Simulation summary

crystal  space group  system  functional  remark  result
ZrO2 in the tetragonal P42/nmc structure with La replacing 3.12% of the cations and Cl replacing 1.56% of the anions  -  fully relaxed, single Zr31LaO63Cl SQS  HSE06 on r²SCAN+rVV10 geometries  not checked against measurements  calculated band gap (counting any defect levels) 5.66 eV
C  Fd-3m  Mg on C's site next to O on C's site, charge 0, spin 1, about Cs symmetry, nucleus: C with 4 C at 1.53 to 1.55 Å, 6.13 Å from the atom with the most spin, mean of 2 alike  hybrid DFT (HSE06)  the ground state is unsure  principal ¹³C hyperfine value (smallest in size) 9.91 MHz; principal ¹³C hyperfine value (middle in size) 9.98 MHz; principal ¹³C hyperfine value (largest in size) 17.2 MHz; core-polarization part of the isotropic ¹³C hyperfine coupling -2.31 MHz